compound, symmetry, case, method, result
RbSbP2S6, P2_1, -, HSE06, calculated bandgap 3.1 eV
HfTaB2P, P3m1, -, r2SCAN, mass per unit volume 11.22 g cm⁻³; ΔE vs. competing phases 56 meV atom⁻¹; E_coh 7.01 eV/atom; total density of states (TDOS) at E_F 0.13 per eV per atom
Y3Ge3H2, Cmcm, -, r²SCAN+rVV10, ΔE_f -0.9 eV/atom
RbMoO3F, Cm, -, r2SCAN, net magnetization 0.0 μ_B/atom
antifluorite Mg2Si, -, -, PET-OMAD, isochore slope dP/dT at 300 K computed with a machine-learned force field 2.51 MPa/K
BaIr2BP, P4/nmm, -, r2SCAN, logarithmic average phonon frequency ω_log in r2SCAN 18.0 meV; r2SCAN London penetration depth λ_L in the clean limit 75 nm; clean-limit coherence length (r2SCAN) 98 nm; superconducting gap variation over the Fermi surface (r2SCAN) 46 %; λ_ep⟨(ħω)²⟩ with the r²SCAN functional 463 meV²
Ca2Pd2In, C2/c, -, r²SCAN+rVV10, mean atomic volume 23 Å³/atom
PbGaI5, I-4, -, HSE06, calculated min. direct gap 2.43 eV
Ca2ThSn2As4, P-3m1, -, r²SCAN+rVV10, ΔE_f -1.1 eV/atom
Zn3BeS4, Pm, -, r2SCAN, electron density-of-states effective mass 0.24 m0; electron effective mass in the lightest direction 0.23 m0; electron effective mass in the heaviest direction 0.27 m0; vertical energy gap from the conduction band edge to the next band up 0.54 eV; valence-band DOS effective mass 1.10 m0; lowest hole effective mass in any crystal direction 0.49 m0
KTlTe3, Imm2, "gap: own, wavelength: 2000, thickness: 500", r²SCAN+rVV10, calculated absorption onset offset E_onset − E_g 0.31 eV; calculated Kane energy E_P of the lowest direct interband transition 0.15 eV; polarization anisotropy of the absorption onset 0.07 eV; absorption coefficient at 2000 nm 0.00 per μm; maximum theoretical power conversion efficiency (PCE) of a solar absorber layer 500 nm thick 20.7 %; refractive index n (λ = 2000 nm) 4.27
K2MnBr2F4, C2/m, -, a symmetry test for polarity (on r²SCAN+U's structure), intrinsic coercive electric field E_c 0.0 MV/cm
Sn4Sb2Se, R-3m, -, vdW-DF-cx, calculated bandgap 0.0 eV
Cs2KLuF6, Fm-3m, -, r2SCAN, mass per unit volume 4.80 g cm⁻³; ΔE vs. competing phases -22 meV atom⁻¹; E_coh 4.77 eV/atom
K2MgTa2O7, R-3m, -, HSE06, calculated min. direct gap 5.04 eV
zinc blende ZnTe, -, -, perturbation theory for the dielectric response (r²SCAN), optical dielectric constant entering the Fröhlich polaron model 7.83
CeBeB, P-62m, -, r2SCAN, minimum plasma energy ħω_p over all directions 1.80 eV; plasma frequency maximized over polarization directions 2.47 eV; rms electron velocity at the Fermi level 1.46 10⁵ m/s; ρλ product 18.9 10⁻¹⁶ Ω m²; ρ_0λ along the optimal transport axis 13.0 10⁻¹⁶ Ω m²; (ρλ)_max (worst axis) 24.4 10⁻¹⁶ Ω m²
Cs4HgP2, R-3m, -, r²SCAN+rVV10, mass per unit volume 4.31 g cm⁻³; ΔE vs. competing phases -58 meV atom⁻¹; E_coh 2.06 eV/atom
Sc4Zr4Pt7Cu, P4/mmm, no spin, r2SCAN, calculated bandgap 0.0 eV
Li3NiNCl, P-6m2, -, r2SCAN, ΔE_f -0.8 eV/atom
Ga2GeO5, C2/m, compare: mixture, RPBE, volume V from the Hammer–Hansen–Nørskov functional (RPBE) 12.43 Å³/atom; RPBE formation energy -1.566 eV/atom
Cs2Sr2W3O12, P2_13, -, r2SCAN, ΔE_f -2.6 eV/atom
BaIn4I6, I4/mmm, -, G0W0 with spin-orbit coupling, calculated bandgap 2.8 eV
KSb, I4/mmm, temperature: 300, "Boltzmann equation in PET-MAD, on a structure that the potential relaxed and DFT didn't", "orientationally averaged κ_ph at T = 300 K from the BTE with MLIP force constants 1.32 W m⁻¹ K⁻¹; maximum directional lattice thermal conductivity κ_lat at T = 300 K (BTE with MLIP force constants) 1.42 W m⁻¹ K⁻¹; lattice contribution to the thermal conductivity at 300 K, minimized over direction (Boltzmann equation, ML interatomic potential) 1.27 W m⁻¹ K⁻¹; ratio of maximum to minimum directional lattice thermal conductivity at 300 K from the Boltzmann transport equation with a machine learning interatomic potential 1.12; isotopically pure mean κ_L at 300 K (MLIP, BTE) 1.33 W m⁻¹ K⁻¹; mean relative phonon linewidth at 300 K (BTE, machine-learning potential) 2.7 %"